Compound  System  Theory  Remark  Lattice thermal conductivity at 300 K with defect scattering from force-constant changes only [W/(m K)]
β-CSi  magnesium-on-carbon substitution, off-site Mg (Mg_i-vacancy-like), q = +1, spin moment 1 μB per defect, n_def = 1×10²⁰ cm⁻³, carrier scattering not included  r2SCAN + T-matrix and Boltzmann transport  this method missed its lab check on dopants that give free carriers; the defect's scattering is probably a little low; leaves out scattering by the defect's spin or reorientation; may not be converged in the phonon mesh; rough, as its electronic state depends on the k-points  149